{"compound": "trigonal Li2TiN2", "space_group": "P-3m1, trigonal", "system": "constrained to the Li2HfN2 lattice", "method": "DD-RSH-CAM", "computed smallest direct gap [eV]": 2.618}
{"compound": "MgZnTe2", "space_group": "I-42d", "system": "-0.5% biaxial strain in the (110) plane", "method": "DFT (PBEsol)", "computed smallest direct gap [eV]": 1.785}
{"compound": "211 MAX phase Ta2AlC", "system": "(10-10) biaxial strain, ε = -2.4%", "method": "DFT (PBEsol)", "remark": "without LO-TO splitting", "highest zone-center phonon frequency [cm⁻¹]": 718}
{"compound": "tetragonal CuInSn", "space_group": "P4/nmm, tetragonal", "method": "DFT (PBEsol)", "volume [Å³ per atom]": 21.1}
{"compound": "tetragonal TaZn3", "space_group": "P4/mmm, tetragonal", "method": "SevenNet-0 (machine-learned potential)", "remark": "doubtful: it relaxed to a cell whose proportions differ from the given one's by over 8%", "elastic constant C11 [GPa]": 145.1, "elastic constant C12 [GPa]": 170.8, "elastic constant C13 [GPa]": 126.6, "elastic constant C33 [GPa]": 166.6, "elastic constant C44 [GPa]": 13.23}
{"compound": "monoclinic NiC2N2SeS", "space_group": "Cm, monoclinic", "method": "rVV10", "formation energy [eV per atom]": 0.17}
{"compound": "Y5GaN6", "space_group": "P2/m", "method": "BLYP", "mean electron effective mass [electron masses]": 0.23}
{"compound": "tetragonal MgCu2GeSe4", "space_group": "I-42m, tetragonal", "system": "ε_[001] = -3%, uniaxial", "method": "DFT (PBEsol)", "volume [Å³ per atom]": 22.1}